First-principles data

## Be-doped rocksalt AlN with 6.25% cation substitution and charge-compensating vacancies on 2.08% of the nitrogen sites, stress-free, one quasi-random Al45Be3N47 cell
r2SCAN+rVV10 results
CN_eff(Al): 5.9
average length of bonds to Al: 2.010 Å
CN_eff(Be): 3.6
average length of bonds to Be: 1.838 Å
CN_eff(N): 5.8
average length of bonds to N: 2.002 Å